First-principles data

[r2SCANh] rhombohedral Be₄AlO₄N in R3̄m: theoretical E_g = 6.86 eV
[r²SCAN] orthorhombic VMo₂Cr in Cmme: theoretical E_g = 0.00 eV